r2SCAN+U predicts that NaVW2O8 in P1 has a largest atomic magnetic moment of 0.75 μB, a saturation magnetization of 0.17 T and a min(E_non-FM) − EFM of 1 meV per magnetic atom.

DFT-r2SCAN predicts that LiMn6Ge4Bi2 in Amm2 has a largest atomic magnetic moment of 3.56 μB, a saturation magnetization of 0.00 T, an absolute DOS spin polarization at EF of 0.0 % and a min(E_non-FM) − EFM of -14.1 meV per magnetic atom.

r2SCAN+U gives BaNi2ThO6 in Fm-3m a largest atomic magnetic moment of 1.20 μB, a saturation magnetization of 0.20 T, an absolute DOS spin polarization at EF of 100 % and a min(E_non-FM) − EFM of 41 meV per magnetic atom.

DFT-PBE gives scheelite-type europium(II) molybdate a largest atomic magnetic moment of 6.54 μB, a saturation magnetization of 0.95 T, an absolute DOS spin polarization at EF of 100 % and a min(E_non-FM) − EFM of 7 meV per magnetic atom.

DFT-HSE06 predicts that vanadium monoxide (VO) in Pmmn has a largest atomic magnetic moment of 2.16 μB, a saturation magnetization of 0.00 T and a min(E_non-FM) − EFM of -357 meV per magnetic atom.

r2SCAN+rVV10 predicts that MnVO3(SO4) in P2_1 (remark: the magnetic order is undecided) has a largest atomic magnetic moment of 3.17 μB, a saturation magnetization of 0.00 T and a min(E_non-FM) − EFM of -1 meV per magnetic atom.

DFT-r2SCAN gives NaCo2Se2 in P-3m1 a largest atomic magnetic moment of 1.96 μB, a saturation magnetization of 0.00 T and an absolute DOS spin polarization at EF of 0.0 %.

r2SCAN+U gives LiMnMo2ReO11 in P3 a largest atomic magnetic moment of 4.17 μB, a saturation magnetization of 0.00 T and a min(E_non-FM) − EFM of -4 meV per magnetic atom.

r2SCAN+rVV10 gives ZrMn2N in P4/nmm a largest atomic magnetic moment of 3.59 μB, a saturation magnetization of 0.09 T and an absolute DOS spin polarization at EF of 23 %.

DFT-PBE gives ZrCo3Be2 in P6/mmm a largest atomic magnetic moment of 0.45 μB, a saturation magnetization of 0.20 T, an absolute DOS spin polarization at EF of 56 % and a min(E_non-FM) − EFM of 3.2 meV per magnetic atom.

r2SCAN+rVV10 predicts that Mn4Sb2Se in P4_2/nmc has a largest atomic magnetic moment of 4.23 μB, a saturation magnetization of 0.00 T and a min(E_non-FM) − EFM of -255 meV per magnetic atom.

DFT-r2SCAN gives TiFe4B8 in Imm2 a largest atomic magnetic moment of 2.93 μB, a saturation magnetization of 1.16 T, an absolute DOS spin polarization at EF of 20 % and a min(E_non-FM) − EFM of 8.6 meV per magnetic atom.

DFT-r2SCAN predicts that Ba2TiMoO6 in Fm-3m has a largest atomic magnetic moment of 0.82 μB, a saturation magnetization of 0.00 T, an absolute DOS spin polarization at EF of 0.0 % and a min(E_non-FM) − EFM of -79 meV per magnetic atom.

r2SCAN+U gives manganese metasilicate (MnSiO3) in R-3 a largest atomic magnetic moment of 4.12 μB, a saturation magnetization of 0.00 T and a min(E_non-FM) − EFM of -70 meV per magnetic atom.

DFT-r2SCAN predicts that Ni2VS4 in C2/m has a largest atomic magnetic moment of 1.32 μB, a saturation magnetization of 0.00 T and an absolute DOS spin polarization at EF of 0.0 %.

r2SCAN+rVV10 predicts that Cs2ReBr6 in Fm-3m has a largest atomic magnetic moment of 1.98 μB, a saturation magnetization of 0.00 T and a min(E_non-FM) − EFM of -11 meV per magnetic atom.